First-principles data

Hf (space group P63/mmc), dissolved Mo by PBEsol on r2SCAN geometries (remark: the same calculation in r2SCAN missed its lab check on differences between solutes) => equilibrium E_a for diffusion via vacancies, from the ground-state site 2.86 eV
Al (aluminum) (space group #225), Co dissolved by PBEsol on r2SCAN geometries (remark: the same calculation in r2SCAN missed its lab check on differences between solutes) => equilibrium E_a for diffusion via vacancies, from the ground-state site 2.10 eV
Au (gold) (space group #225), Os dissolved by optB86b-vdW on r2SCAN geometries (remark: the same calculation in r2SCAN missed its lab check on differences between solutes; a moment differs between the k-meshes; this route is in doubt) => equilibrium E_a for diffusion via vacancies, from the ground-state site 2.23 eV